Calculated properties

formula, space group, system, method, result
L12 Ni₃Pt(1 1 1) surface, -, 8.3 Å film, PBEsol+DMFT, largest lasting magnetic moment of any d shell in the paramagnetic regime 0.607 μB; largest instantaneous d-shell magnetic moment 1.065 μB; effective mass enhancement 2.662
SrSnO3, Imma, -, LAK, 50th-percentile optical transition energy 9.668 eV